Calculated properties

r2SCAN gives the (1 1 0) surface of cubic barium palladium arsenide BaPdAs [P213, #198] a specific surface energy of 0.69 J/m^2. PBE gives the (0 0 1) surface of tetragonal La-Ir-Al compound LaIr2Al2 [P4/nmm, #129] (another cut) a specific surface energy of 1.52 J/m^2.